According to r2SCAN, neutral interstitial Cu (Cu<sub>i</sub>) in Na<sub>2</sub>PtC<sub>2</sub> (P-3m1) (30-atom supercell, referenced to the pure elements) (remark: doubtful) has a defect formation energy of 0.8 eV.
According to SevenNet-0 (machine-learned potential), a neutral vacancy on the Zn sublattice (V<sub>Zn</sub>) in MgCd<sub>2</sub>ZnO<sub>4</sub> (Amm2) (32-atom supercell, referenced to the pure elements) has a defect formation energy of 5.0 eV.
According to WC, a neutral C antisite on the Si site (C<sub>Si</sub>) in C<sub>3</sub>Si (P-4m2) (+1% biaxial (001) strain, 32-atom supercell, Si-rich conditions) (remark: doubtful: it includes the strain energy of another functional's geometry) has a defect formation energy of 0.1 eV.
At the PBE level, a neutral vacancy on the Ti sublattice (V<sub>Ti</sub>) in ZrTiN (Pmn2<sub>1</sub>) (24-atom supercell, referenced to the pure elements) shows a defect formation energy of 3.6 eV.
According to PBEsol, a neutral Pb antisite on the Si site (Pb<sub>Si</sub>) (site 1 of 2) in PbSiC<sub>2</sub> (P3m1) (32-atom supercell, referenced to the pure elements) has a defect formation energy of 2.6 eV.
According to r²SCAN+D3(BJ)-ATM, a neutral W vacancy in W2Ta3 (Fmmm) (35-atom cell, Ta-rich) (remark: doubtful: it includes the strain energy of another functional's geometry) has a defect formation energy of 4.3 eV.
According to PBEsol, a neutral vacancy on the P sublattice (V<sub>P</sub>) (next to 2 Al and 2 Ga) in GaAl<sub>3</sub>P<sub>3</sub>As (Cm) (32-atom supercell, -1% in-plane biaxial strain, (001)-oriented in the ordered crystal's frame, pure-element reservoirs) has a defect formation energy of 3.5 eV.
At the PBE level, a neutral Au antisite on the Mn site (Au<sub>Mn</sub>) in MnAu<sub>2</sub> (I4/mmm) (supercell of 27 atoms, under manganese-rich conditions) shows a defect formation energy of 1.0 eV.